We ran r2SCAN ΔSCF on r2SCAN+rVV10 geometries on a W atom (bonded to 5 Cl, and to 3 Ru of the surface) of intact adsorbed WCl5 on bare Ru(0001) (coverage 0.99 per nm²) (remark: its lab check passed, but had no case like this; its calibration, in a metal, may not carry over; at best metastable, as a reacted form is lower; about the mean of a spin-split line; less sure for a transition metal in a compound) and found that its W 4f7/2 core-electron binding energy (CEBE) from E$_{F}$ on a scale anchored to one measured line is 32.11 eV.
We ran HSE06 on r2SCAN geometries on Y_Al at the (10$\bar{1}$0) IDB* inversion domain boundary in AlN (P6$_{3}$mc) (charge state 0) (remark: not checked against measurements) and found that its ΔE$_{seg}$ (site adjacent to the fault plane, nearest position, negative = segregation favored) is -0.066 eV.
When the reaction IrCp(CO)2* → Ir(cyclo[CCHCHCHCH])(CO)2* + H* on Ir(211) is calculated with r2SCAN+rVV10//rev-vdW-DF2 (remark: this method puts whole depositions too far uphill; a pose with a barely broken bond is lower), the reaction energy relative to isolated adsorbed species, without coadsorbate interactions is -0.89 eV.
We ran transition-state theory on r2SCAN+rVV10 on the reaction Si-Si + H2O → Si-OH + H-Si of one molecule with one Si-Si bond in amorphous Si:H at 10 at.% H concentration (cell composition H$_{12}$Si$_{108}$) (one typical site, d(Si–Si) = 2.35 Å, attacked Si bound to 4 Si, leaving Si to 4 Si, ∠(attacked–leaving–neighbor) = 98°, 100°, 102°) (remark: not checked against measurements; a learned potential made the glass; other bonds change too; some cells of the glass have a lower form; the highest of 3 saddles; no tunnelling or back reaction) and found that its log₁₀ k$_{eff}$ (effective rate per bond in s⁻¹, equilibrium with 1 bar gas, 400 °C) is -9.1 and its log₁₀ k$_{eff}$ (effective rate per bond in s⁻¹, equilibrium with 1 bar gas, 900 °C) is -2.8.
When thermal ALD of CoSi on Co/Si-terminated CoSi(100) from Co2(CO)8, then SiH2I2 (doses: 10 Pa for 2 s then 100 Pa for 10 s, with 5 s purges) is calculated with a mean-field microkinetic model on r2SCAN+rVV10//rev-vdW-DF2 (worse than guessing on published processes) (remark: this model missed its lab check; growth from the precursor alone may be false; the model has no sink for the precursor's carbon, so any that stays limits growth; some by-products' volatility is assumed; the slab's lower magnetic state isn't used; unlimited, CVD-like growth from an endless supply of gas, off the film's composition, with solid C favoured), the net growth per cycle of cobalt at a deposition temperature of 200 °C is 5.1 atoms/nm², the net growth per cycle of silicon at a deposition temperature of 200 °C is 10 atoms/nm², the net growth per cycle of cobalt at a deposition temperature of 300 °C is 2700 atoms/nm², the net growth per cycle of silicon at a deposition temperature of 300 °C is 5400 atoms/nm², the net growth per cycle of cobalt at a deposition temperature of 400 °C is 160000 atoms/nm² and the net growth per cycle of silicon at a deposition temperature of 400 °C is 310000 atoms/nm².
When Si (Fd-3m) with In on 3.12% of the Si sites (1.5×10²¹ cm⁻³) (periodic array of neutral dopants, at the undoped r2SCAN lattice, no spin-orbit coupling) is calculated with TASK on r2SCAN geometries (remark: not checked against measurements), the hole Fermi energy (E$_{v}$ − E$_{F}$) with the acceptors replaced by host atoms and their holes compensated by jellium is 0.444 eV.
We ran ωB97M-V without VV10//ωB97X-D3(BJ) on gaseous IrO3 (name: iridium trioxide) and found that its net dipole moment is 0.68 D.
We ran r²SCAN on the 16 O atoms (those within 4 Å of the defect) at an O vacancy holding two H (charge 0; as two H on metals; the missing O was bonded to 2 In and 1 Ga; nearest metals Ga at 1.8 Å, In at 2.3 Å, In at 2.4 Å, Ga at 3.2 Å and Ga at 3.4 Å) in low-density amorphous structure of InGaZnO$_{4}$ at 5.24 grams per cubic centimetre (remark: not checked against measurements; a learned potential made the glass) and found that its average O 1s XPS binding-energy shift (initial-state approximation, referenced to the same atoms without the defect) is 0.11 eV.
When the gas-phase dissociative electron attachment e⁻ + Al(vinyl)Cl2 → Al(vinyl)Cl⁻ + Cl is calculated with r2SCAN-D4//ωB97X-D3(BJ) (remark: not checked against measurements), the thermochemical threshold at 0 K is 3.58 eV.
We ran PW6B95-D3(BJ)//ωB97X-D3(BJ) on the pre-reaction complex of the gas-phase oxidative addition Mo(CO)₅ + H₂O → MoH(OH)(CO)₅ (singlet state) (remark: not checked against measurements) and found that its relative enthalpy at 298 K (vs. separated reactants) is -72.8 kJ mol⁻¹.
When Y substituting for Hf paired with an O vacancy at the 180° domain wall on (110) in polar orthorhombic (Pca2₁) Hf$_{0.5}$Zr$_{0.5}$O$_{2}$ (wall reversing the tetragonal pattern but preserving polar-layer alignment, cations ordered in alternating c planes, one defect pair per 74 Å² of wall, overall charge +1, nonpolar parent-cell positions (0, 0, 0) and (0.25, -0.25, -0.25), oxygen site with 3-fold coordination) is calculated with LDA on r2SCAN+rVV10 geometries (remark: not checked against measurements; the defect changes its form as the wall passes; uncorrected for its images' field, which can attract the wall), the absolute difference in defect energy between the two domains is 0.119 eV.
We ran LAK on La2Sn5 (Cmmm) (r2SCAN structure, axes a < c < b) and found that its ballistic-limit conductance per cross-sectional area, current crossing the (111) plane is 0.304 ×10¹⁵ S/m².
When a single gas-phase pair of neutral Re and Pt atoms (lowest electronic state found, classical scattering, repulsive part of the potential, Pt projectile on a stationary Re target, lab-frame energy) is calculated with scalar-relativistic r2SCAN (remark: not checked against measurements), the elastic stopping cross section at 205 eV is 542 eV Å², the elastic stopping cross section at 614 eV is 1120 eV Å², the elastic stopping cross section at 2048 eV is 2260 eV Å² and the elastic stopping cross section at 6143 eV is 4010 eV Å².
When a Ga atom (with a share of the trapped electrons; neighbours O at 1.82, 1.83 and 1.91 Å; nearest metal Ga at 2.48 Å; 3.33 Å from the defect) at an O vacancy holding one H (charge -1; as H on metal; the missing O was bonded to 1 In, 1 Ga and 1 Zn; nearest metals Zn at 1.9 Å, In at 2.2 Å, Ga at 2.4 Å, Ga at 3.0 Å and Ga at 3.4 Å) in amorphous InGaZnO_x (In/Ga/Zn molar ratio 2/1/1) is calculated with HSE06 on r2SCAN geometries (remark: such values missed their lab check; a learned potential made the glass; metals trap two of the electrons, and in HSE06 such forms are almost never as stable as charge +1; includes a lasting rearrangement of the glass; the sign means little, as η is near 1), the ⁷¹Ga quadrupole coupling constant (C_Q) is -16.1 MHz and the η$_{Q}$ is 0.86.
When a surface Al atom (bonded to 5 O, and to N of the adsorbate; 1.9 Å below the adsorbate-free surface's top heavy atom) beside intact adsorbed 1,2,4-triazole on amorphous Al$_{2}$O$_{3}$ bearing 7.2 OH groups per square nanometer (surface concentration Γ = 0.90 nm⁻²) is calculated with PBEsol ΔSCF on r2SCAN+rVV10 geometries (remark: one small patch, and a learned potential made the glass; the surface is metastable, as it has a lower form), the Al 2p3/2 core-level shift with respect to the substrate line is 0.48 eV.
We ran rev-vdW-DF2 on the sublimation 1/2 Al2(OtBu)6(s) → AlC12H27O3(g) (molecular crystal, space group P-1, 1 formula unit per primitive cell, hypothetical packing copied from the In analogue, an ordered model of a disordered crystal) (remark: this method missed its lab check on differences between like compounds) and found that its ZPE(gas) − ZPE(crystal) is -4.9 kJ mol⁻¹.
We ran HSE on Ga incorporated on the In sublattice next to a missing In atom in InP (in the energetically most favorable arrangement on its migration route) (remark: the same calculation in r2SCAN missed its lab check) and found that its ΔV$_{rel}$ (q = -3, E$_{F}$ = E$_{V}$) is -29.5 Å3 and its relaxation volume (charge state -3, electron reservoir at the CBM) is -72.0 Å3.
When Hf on Sr's site in cubic SrTiO3 (Pm-3m) (in the growth that favours it most, with chemical potentials relative to the elements of -2.05 eV for Hf and -2.26 eV for Sr) is calculated with r2SCAN with HSE06 band edges (remark: not checked against measurements), the energy of formation for net charge +2 with the electron chemical potential at the VBM is -5.21 eV and the formation energy for E$_{F}$ in the middle of the band gap is -1.88 eV.
When interstitial H in the Si$_{4}$O$_{5}$N$_{2}$/Si(001) interface region (bonded to 1 N (charge +1) or 1 Si (charge -1), 0.9 Å into Si from interface 1) is calculated with HSE (remark: one site in one model; a lower state of another sort isn't counted; its depth differs with its charge; this method missed its lab check), the effective electron correlation energy, U_eff, of the defect in charge state 0 is -1.41 eV.
We ran RPBE ΔSCF on r2SCAN+rVV10 geometries on a surface Ti atom (bonded to 5 N, and to O of the adsorbate; 0.1 Å below the adsorbate-free surface's top heavy atom; one of 4 alike) beside intact adsorbed W(CO)6 on pristine TiN (100) facet (surface concentration Γ = 0.86 nm⁻²) (remark: its lab check passed, but had no case like this) and found that its Ti 2p3/2 core-level shift with respect to the substrate line is 0.17 eV.
When MoO2Cl2 adsorbed on a full inhibitor layer of acetylacetone (enol) (bound by Hacac + OH* → C5H7O2* + H2O; 0.7 per nm²) on methyl-functionalized amorphous SiO$_{2}$ (model of SiOCH) with 2.8 Si-CH$_{3}$/nm² and 1.4 OH/nm² (lateral cell area 1.45 nm², under 10 Pa of gas) is calculated with transition-state theory on r2SCAN+rVV10 (remark: not checked against measurements; one patch of a glass that a learned potential made; the slab may have a lower form; with estimated vibrations), the lg θ$_{eq}$ for molecular adsorption at 400 °C, with no reactions considered is -9.8.
We ran harmonic transition-state theory on rev-vdW-DF2 on the reaction Ta(N(CH3)2)3(NH)* → Ta(N(CH3)2)3* + NH* on N-terminated ε-TaN(10-11) (remark: this method missed its lab check on barriers; the saddle has no imaginary mode on a rigid slab) and found that its log10 k$_{f}$(200 °C) in s⁻¹ is 1.5, its log10 k$_{f}$(300 °C) in s⁻¹ is 3.4, its log10 k$_{f}$(400 °C) in s⁻¹ is 4.7 and its log10 of the reverse reaction rate per site in s⁻¹ at unit coverages and 300 °C is 3.2.
When the gas-phase DEA reaction Ga(O)H + e⁻ → GaH⁻ + O is calculated with ωB97M-V//ωB97X-D3(BJ) (remark: not checked against measurements), the thermochemical threshold at 0 K is 4.11 eV.
We ran HSE06-D3//r2SCAN+rVV10 on AlEt3 adsorbed on Si(111), with one CH3 on each top Si atom (0.87 intact molecules per nm²) (remark: not checked against measurements; counts from the monomer, though the vapour can be largely dimers) and found that its adsorption energy (negative if bound) is -0.62 eV.
We ran r2SCAN+rVV10 on single Li atom on suspended pristine single-layer h-BN, 4% biaxial tension applied (at its adsorption site) (remark: this method missed its lab check) and found that its distance from the sheet's mid-plane is 2.45 Å.
When a coherent, periodic (001) multilayer of perovskite-phase SrTiO$_{3}$ and SrZrO$_{3}$ (1 then 1 cation planes per repeat, zero-stress cell, Pc (No. 7)) is calculated with r2SCAN+rVV10 (remark: not checked against measurements), the computed bandgap energy is 3.0 eV.
When HCl adsorbed on OH-terminated amorphous HfO$_{2}$ (6.7 OH nm⁻²) (coverage 0.84 per nm², reacted: split into Cl (on Hf) and H (on O), 1 Cl-H bond opened) is calculated with rev-vdW-DF2//r2SCAN+rVV10 (remark: not checked against measurements; one small patch, and a learned potential made the glass; other products may be lower), the E$_{ads}$ for reactive adsorption from the gas phase (negative if exothermic) is -1.44 eV.
When the gas-phase reaction In(NEt2)3 + NH3 → In(NH2)(NEt2)2 + HNEt2 is calculated with transition-state theory on ωB97M(2)//PBE0-D3(BJ) (remark: not checked against measurements; the saddle lies below the separated products; the reactants first form a complex; the barrier from the reactants' complex may be much higher), the log10 of the pseudo-first-order rate constant in s⁻¹ at 100 Pa of co-reactant and 200 °C is 3.6, the log10 of the pseudo-first-order rate constant in s⁻¹ at 100 Pa of co-reactant and 300 °C is 3.3 and the log10 of the pseudo-first-order rate constant in s⁻¹ at 100 Pa of co-reactant and 400 °C is 3.1.
We ran r2SCAN+rVV10 on Y substituting for Hf paired with an O vacancy at the 180° domain wall on (100) in polar orthorhombic (Pca2₁) HfO$_{2}$ (no sign change of the tetragonal X$_{2}$⁻ mode, polar layers in register, net charge +1, defect at fractional positions (0, 0, 0) and (0.25, -0.25, -0.25) of the nonpolar parent, O site with CN = 3, wall area 51 Å² per defect, wall migration by the shift-inside path (O stays in its cation tetrahedron)) (remark: not checked against measurements; the wall slides freely from some places; the fixed cell favours places midway through a step; depends on the cell's width; uncorrected for its images' field, which can attract the wall) and found that its E$_{a}$ for domain-wall motion past the defect (overall, easy direction) is 0.808 eV and its highest overall energy barrier for domain-wall motion past the defect in the harder direction is 1.076 eV.
When WBe$_{12}$ (I4/mmm) (crystal structure from r2SCAN) is calculated with LAK + Boltzmann transport with a constant mean free path (remark: the same calculation in r2SCAN missed its lab check; a component's sign depends on the scattering that is assumed), the weak-field ordinary Hall coefficient at 295 K with the magnetic field along the a axis is -0.273 ×10⁻¹⁰ m³/C, the low-field ordinary Hall coefficient R$_{H}$ at 295 K for B ∥ c is 1.08 ×10⁻¹⁰ m³/C and the ordinary R$_{H}$ at 295 K (low-field limit, directional average, negative if electron-like) is 0.178 ×10⁻¹⁰ m³/C.
We ran binary-encounter-Bethe (BEB) theory on Hartree-Fock orbitals with an ωB97M-V threshold on gaseous BCl (name: boron monochloride) (remark: not checked against measurements) and found that its total cross section for ionization by electron impact at 100 eV is 4.77 Å², its total cross section for ionization by electron impact at 200 eV is 3.65 Å², its total cross section for ionization by electron impact at 500 eV is 2.08 Å² and its total cross section for ionization by electron impact at 1000 eV is 1.25 Å².
When a gain peak (mostly the antisymmetric deformation of CH3 bonded to Si; the lower in wavenumber of 2 such) in the infrared difference spectrum (after less before, reacting groups only, field normal to the surface, 20 cm-1 line width) of the step O-H* + SiMe3(NMe2) → O-SiMe3* + HNMe2 on OH-terminated 4H-SiC(0001) (one OH per surface Si atom) (1.0 nm² supercell) is calculated with r2SCAN+rVV10 (remark: not checked against measurements; an idealized termination; the product may have lower forms), the increase in I$_{IR}$ per cell, reported as one line of the same peak amplitude is 2.3 km/mol.